{"compound": "monoclinic HfO2", "space_group": "P21/c", "system": "N on O's site next to N on O's site, charge -1, spin 1/2, on the O site with 4 Hf at a mean 2.20 Å and the O site with 4 Hf at a mean 2.20 Å, about Ci symmetry, nucleus: O with 4 Hf at 2.14 to 2.26 Å, 2.78 Å from the atom with the most spin, mean of 2 alike", "method": "DD-PBE0 on HSE06 geometries", "remark": "this charge is never the stable one; the sign means little, as η is near 1", "¹⁷O NQCC [MHz]": 0.65}
{"compound": "α-aluminum(III) oxide", "system": "indium on the aluminum site (In_{Al}), charge -1, spin 1/2, about C3 symmetry, nucleus: O with 4 Al at 1.80 to 2.03 Å, 4.23 Å from the atom with the most spin, mean of 3 alike", "method": "PBEsol on HSE06 geometries", "remark": "this charge is never the stable one; the sign means little, as η is near 1", "¹⁷O NQCC [MHz]": -2.11}
{"compound": "α-quartz silicon(IV) oxide", "system": "copper-aluminum pair (Cu_{i}–Al_{Si}), charge +1, spin 1/2, about C1 symmetry, nucleus: O with 2 Si at 1.63 to 1.66 Å, 2.4 Å from the atom with the most spin", "method": "r2SCAN on HSE06 geometries", "¹⁷O NQCC [MHz]": -4.64, "spin density integrated over the atom's Voronoi cell [electrons]": 0.022}